DFT results

crystal, space group, system, method, remark, result
"monoclinic Hf₀.₅Zr₀.₅O₂ (P21/c) with La on 6.25% of its metal sites, 1.56% of its O sites vacant as charge compensation and an extra 1.56% vacant without it", -, "zero external stress, random alloy modelled by one Hf₁₅Zr₁₅La₂O₆₂ SQS", r²SCAN, not checked against measurements, "shortest cell edge in the pseudocubic setting 5.145 Å; intermediate edge length of the pseudocubic cell 5.237 Å; max(a_pc, b_pc, c_pc) 5.323 Å"
Zr₃AlN, "Cmcm, #63", r2SCAN-optimized geometry with lattice parameters a < c < b, r²SCAN with spin–orbit coupling + Boltzmann transport with a constant mean free path, not checked against measurements, "[ρ(B) − ρ(0)]/ρ(0) (orbital, B ⊥ J, mean of three axes, Bλ = 100 T nm) 1.8 %; [ρ(B) − ρ(0)]/ρ(0) (orbital, B ⊥ J, mean of three axes, Bλ = 1000 T nm) 54 %; orbital LMR at B × MFP = 100 T nm (mean of three axes) 0.61 %; orbital LMR at B × MFP = 1000 T nm (mean of three axes) 13 %"
reaction BC* → B* + C* on Si-terminated PtSi(011) (axes b < a < c), -, -, harmonic transition-state theory on rev-vdW-DF2, this method missed its lab check on barriers; the surface itself rearranges; a much lower path may exist, "log10 of the forward rate constant in s⁻¹ at 200 °C -10.4; log10 of the forward rate constant in s⁻¹ at 300 °C -6.3; log10 of the forward rate constant in s⁻¹ at 400 °C -3.4; log10 of the reverse rate constant in s⁻¹ at 300 °C, per site at unit coverages 5.8"
a Si dangling bond (backed by three O) near the interface of SiO2 on Si0.5Ge0.5(001) strained to Si, -, "3.6 Å into the amorphous SiO2 from interface 2, total charge 0, reaction: Si• + H2O → Si-OH + H", RPBE + transition-state theory with a kT/h prefactor, one path at one site in one model; an end point may not be fully relaxed; not checked against measurements, "log10 k_r (s⁻¹, ZPE-corrected, T = 125 °C) 4.9; log10 k_r (s⁻¹, ZPE-corrected, T = 400 °C) 8.4"
first transition state in the aqueous oxidation of the Si-Si bond of SiH2(OH)-Si(SiH3)3 (a cluster model of silicon) by HO2⁻, -, "3 further explicit waters, etchant at 1 mol/L, multistep oxidation; at this point: Si-O forms", B3LYP-D4/C-PCM, -, r(Si–Si_leaving) 2.342 Å; magnitude of the unstable-mode frequency 83 cm^-1; bond-forming Si–O distance 2.442 Å; angle θ between the incipient bond and the bond to the leaving group (LG) 84 °
Sr₃In₄Pb, "Cmcm, #63", "structure optimized with r2SCAN, axes chosen so that c > b > a", LAK, -, average carrier speed at the Fermi level 5.26 ×10⁵ m/s
Cu₂O(100) with 5.6×10¹⁴ cm⁻² bridging OH (copper native oxide model), -, "reaction O-H* + Ru(EtCp)(dmpd) → O-Ru(dmpd)* + EtCpH (Ru(EtCp)(dmpd) = (2,4-dimethylpentadienyl)(ethylcyclopentadienyl)ruthenium), 1.43 nm² of surface per supercell", r²SCAN+rVV10, -, interatomic distance across the newly formed Ru–O bond in the relaxed product 1.92 Å
monolayer WSSe (Se-W-S from bottom to top) on monolayer WSe₂ with AbA BcB stacking, -, "stacking sequence read from the bottom up, capital letters denote anions, lattice-matched by strain", rev-vdW-DF2, not checked against measurements; sensitive to the choice of valence shells, interlayer separation measured between the facing planes of atoms 3.211 Å
monoclinic HfO₂, "P2₁/c, #14", "nearest-neighbor V_O–V_O pair, ground-state configuration in each charge state", HSE, the pair may not be bound; not checked against measurements, (+/2+) thermodynamic transition level above the valence band edge 3.63 eV; pressure coefficient of the (+2/+1) transition level relative to the valence band maximum -15 meV/GPa; pressure coefficient of E_C − ε(+2/+1) 15 meV/GPa
gas-phase dissociative ionization e⁻ + PMe2(SMe) → PMe(SMe)⁺ + CH3 + 2 e⁻, -, -, PBE0-D3(BJ)//ωB97X-D3(BJ), not checked against measurements, thermochemical threshold E_th(0 K) 9.96 eV
interstitial H in a heterostructure of monoclinic ZrO₂(010) between TiN(001) electrodes, -, "3.6 angstrom beneath interface no. 2 within the electrode, 9.2×10¹³ per square centimetre", LAK, one site in one model, QTAIM atomic charge of H 0.20 e
isolated neutral Ca–Ni diatomic system, -, "lowest state found, referenced to the free atoms", scalar-relativistic ωB97M-V, not checked against measurements, interaction energy ΔE_int at 0.2 Å 10461.9 eV; interaction energy ΔE_int at 0.25 Å 6434.5 eV; interaction energy ΔE_int at 0.3 Å 4126.0 eV; interaction energy ΔE_int at 0.35 Å 2772.9 eV; interaction energy ΔE_int at 0.4 Å 1952.2 eV; interaction energy ΔE_int at 0.45 Å 1425.9 eV
isolated neutral Hf–W diatomic system, -, "state: lowest found, ratio: interaction energy / unscreened nuclear repulsion energy", scalar-relativistic r²SCAN, not checked against measurements, screening function at r = 0.4 Å 0.0528; screening function at r = 0.45 Å 0.0414; screening function at r = 0.5 Å 0.0323; screening function at r = 0.6 Å 0.0197; screening function at r = 0.7 Å 0.0123; screening function at r = 0.8 Å 0.00787
tetragonal (P42/nmc) Hf0.5Zr0.5O2 with uncompensated vacancies on 4.69% of the O sites, -, "stress-free, one quasi-random Hf16Zr16O61 cell", r²SCAN+rVV10, not checked against measurements, mean electronic dielectric constant 5.62
oxygen vacancy in amorphous In–Ga–Zn–O (In:Ga:Zn = 2:3:1), -, "E_F = E_CBM, μ = ½E(O₂)", HSE06 (relaxed in HSE06), a learned potential made the glass; not checked against measurements, "standard deviation among samples of the formation energy at the energetically most favorable site, charge +2 0.20 eV; standard deviation among samples of the formation energy at the energetically most favorable site, charge 0 0.14 eV"
amorphous In-Ga-Zn oxide (In:Ga:Zn = 2:2:1), -, "Ga atom (bonded to 4 O at 1.82 to 1.93 Å), defect-free, quenched sample 2", LAK on r²SCAN geometries, such values missed their lab check; a learned potential made the glass, ⁷¹Ga quadrupolar coupling constant C_Q -17.3 MHz
amorphous-phase InGaZnO₄, -, "20 non-hydroxyl O atoms (those within 4 Å of the defect) at an O vacancy holding two H (charge +2; as one H on metal and a hydroxyl; the missing O was bonded to 2 In, 1 Ga and 1 Zn; nearest metals Ga at 2.0 Å, In at 2.2 Å, Zn at 2.5 Å, In at 2.5 Å and Zn at 3.2 Å)", r²SCAN, "not checked against measurements; a learned potential made the glass; without the cell's charged background, about 0.2 eV higher per unit of positive charge", average initial-state O 1s core-level binding energy shift relative to the same atoms in the defect-free structure 0.17 eV
amorphous In-Ga-Zn oxide (In:Ga:Zn = 5:1:6), -, "O atom (neighbours Ga at 1.85 Å (which has 4 O), Zn at 2.03 Å (4 O), In at 2.12 Å (5 O); 3.22 Å from the defect) at an O vacancy (charge 0; the missing O was bonded to 3 In; nearest metals In at 1.3 Å, In at 2.2 Å, In at 3.0 Å, Zn at 3.3 Å and In at 3.3 Å)", HSE06 ΔSCF on r²SCAN geometries, not checked against measurements; a learned potential made the glass; includes a lasting rearrangement of the glass, O 1s core-level shift (CLS) from the mean O binding energy in the pristine film -0.10 eV
reaction Ti(cyclo[CCHCHCHCH])* → Ti* + cyclo[CCHCHCHCH]* on Si-terminated C54-TiSi2(111), -, -, harmonic transition-state theory on rev-vdW-DF2, this method missed its lab check on barriers; the surface itself rearranges, "log10 of the reverse rate constant in s⁻¹ at 300 °C, per site at unit coverages 6.2"
saddle point of the gas-phase SiCl₃(CH₂CH₂CH₃) + Si(OH)(OSiH₃)₃ → SiCl₂(OH)(CH₂CH₂CH₃) + SiCl(OSiH₃)₃ reaction, -, singlet path; second reactant: a molecular model of a lone silanol; surface modeled: silica, ωB97X-D3(BJ), -, abs(ν_imag) 30 cm^-1; Hirshfeld charge of the first reactant fragment 0.05 e
an isolated pair of neutral In and Cs atoms, -, "lowest electronic state found, classical scattering by the repulsive part of the potential, by centre-of-mass energy", scalar-relativistic r²SCAN, not checked against measurements, elastic momentum-transfer cross section Q_m at 100 eV 5.93 Å²; elastic momentum-transfer cross section Q_m at 300 eV 3.72 Å²; elastic momentum-transfer cross section Q_m at 1000 eV 2.11 Å²; elastic momentum-transfer cross section Q_m at 3000 eV 1.13 Å²
"ZnO (wurtzite), Na content 4.17% and Ga content 4.17% of cation sites", -, "zero external stress, random alloy modelled by one Zn₄₄Na₂Ga₂O₄₈ SQS", r²SCAN+rVV10, -, mass density 5.615 g/cm³; effective polar phonon frequency for E ⊥ c 402 cm^-1; effective frequency of polar phonons polarized along c 377 cm^-1
beta-Si₃N₄, -, "nearest-neighbor Hᵢ–Hᵢ pair, charge 0, C3h symmetry, local vibrational mode: the only one, mainly a stretch of H-H", HSE06 at r²SCAN's lattice, -, ν_harm 4473 cm^-1
Ru(0001) surface with a (2×2) quarter-monolayer oxygen overlayer at hcp sites and 4.0 subsequently adsorbed chlorine atoms per nm², -, "reaction HCl(g) → Cl(surface) + 1/2 H2(g), periodic surface cell, 1.01 nm² in area", RPBE//r²SCAN+rVV10, "r2SCAN+rVV10 missed its lab check; a rebuilt layer, which a real surface needn't reach", average reaction energy from zero to this coverage -0.65 eV